[HSE06 on r2SCAN+rVV10 geometries] free-standing (01-11) film of 4 cation layers cut from hexagonal (P-3m1) La2O3, indexed on a 3.9 × 3.9 × 6.1 Å cell, bare (remark: not checked against measurements; the k-mesh can miss a band edge): IP (average of both sides) = 5.64 eV, E_vac − E_CBM averaged over both faces = 1.06 eV, calculated band-gap energy (counting any surface states) = 4.58 eV
[PBEsol + defect scattering theory] Ir in Fm-3m, substitutional chromium (Cr_Ir) (remark: spin-orbit coupling would change it; it's magnetic in only some functionals): dilute-limit defect resistivity per at.% = 1.26 μΩ cm per at.%
[r2SCAN+rVV10] a shorted capacitor of polar (Pca21) ZrO2 (001) between Pd(111) electrodes, 8 cation planes thick, fcc Pd strained to fit the film, abrupt single-domain model, polarization counted from cubic fluorite (remark: the same calculation in HSE06 missed its lab check; the electrode is strained by up to 5.9%): electron injection barrier at the electrode from which the polarization points away = 2.28 eV, Φ_n (P pointing toward the interface) = 2.62 eV, hole injection barrier at the electrode from which the polarization points away = 2.12 eV, φ_Bp at the interface where P points from the film into the electrode = 1.78 eV
[PBEsol on r2SCAN+rVV10 geometries] freestanding ZrO2 membrane with (011) faces and 8 cation layers, derived from the monoclinic P21/c polymorph, with 1 × (3 O replaced by 2 N) on each face per 38 Å² cell (remark: not checked against measurements): surface energy σ (mean of both faces, relative to the crystal and free NH3 and H2O at 0 K) = 3.41 J/m2, excess energy over the bulk monoclinic (P21/c) polymorph and free NH3 and H2O molecules at 0 K = 1008.5 meV per cation, energy to replace 3 O of the bare film with 2 N, using NH3 and producing H2O (negative if favored) = 4.540 eV, abs. face-to-face vacuum-level offset = 0.00 eV
[HSE06 on r2SCAN geometries] amorphous InGaZnO4, O atom (bonded to 1 In, 1 Ga and 2 Zn at 1.95 to 2.17 Å), defect-free, quenched sample 7 (remark: such values missed their lab check; a learned potential made the glass): ¹⁷O NMR quadrupolar coupling parameter C_Q = 1.81 MHz
[r2SCAN+rVV10 + transition-state theory with a kT/h prefactor] V_S near the interface of amorphous HfO2 deposited on monolayer MoS2, 1.5 Å into the monolayer MoS2 from interface 1, total charge +1, reaction: H in the S vacancy → the vacancy + H on a nearby anion (remark: one path at one site in one model; the products have a lower arrangement; not checked against measurements): zero-point-corrected log10 of the reverse reaction rate in s⁻¹ at 125 °C = -18.8, zero-point-corrected log10 of the reverse reaction rate in s⁻¹ at 400 °C = -5.6
[PBE0-D3(BJ)] gas-phase reaction AlMe3 + NH3 → AlMe2(NH2) + CH4 (remark: not checked against measurements): enthalpy change of the reaction at 298 K = -97.2 kJ/mol, ΔrS(298 K, 1 bar) = -18 J/(mol K)
[HSE06] t-HfO2, interstitial molybdenum (Mo_i) (remark: a lower state may be missing; less sure for a partly filled d or f shell; a charge may not be stable; the host's gap may be too narrow; this method missed its lab check): transition level ε(+2/+1) measured from the VBM = 4.60 eV, transition level ε(+2/+1) measured down from the CBM = 1.71 eV, transition level ε(+1/0) measured from the VBM = 4.72 eV, transition level ε(+1/0) measured down from the CBM = 1.59 eV